r²SCAN gives ordered Cs$_{1.5}$Rb$_{0.5}$AuBi in Pm, no. 6 a mass per unit volume of 6.176 g/cm^3, an average nearest-neighbor distance of 3.203 angstrom, an a of 6.720 angstrom, a unit-cell parameter b of 7.439 angstrom, a unit cell dimension c of 7.505 angstrom and an angle β between the conventional lattice vectors a and c of 111.8 degrees.

PBEsol predicts that ordered Sc$_{0.5}$Ga$_{0.5}$N in P3m1, no. 156 (-4.5% [1$\bar{1}$00] uniaxial strain) has an energy relative to the unstrained structure of 14.56 meV/atom and a uniaxial stress (tension positive) of -7.718 GPa.

PBEsol gives YAgSi in P6$_{3}$mc, no. 186 a lowest q = 0 optical phonon frequency ν$_{opt}$ (minus sign if imaginary) of 91.78 1/cm.

HSE06 gives TaNiSi in F-43m (at 5 GPa) a theoretical VBM–CBM gap of 0.00 eV.